Rh growth on Rh(100) by thermal ALD with (1,3-cyclohexadiene)(ethylcyclopentadienyl)rhodium followed by O2, doses: 10 Pa for 2 s then 100 Pa for 10 s, with 5 s purges, chd: 1,3-cyclohexadiene by a mean-field microkinetic model on RPBE//rev-vdW-DF2 (worse than guessing on published processes) (remark: this model missed its lab check; the model has no sink for the precursor's carbon, so any that stays limits growth; saturation is unsure, as dense layers rebuild the surface; no growth of Rh; that may be false, as this functional puts deposition too far uphill) => net Rh growth per cycle (200 °C) 0.00 atoms/nm², net Rh growth per cycle (300 °C) 0.00 atoms/nm²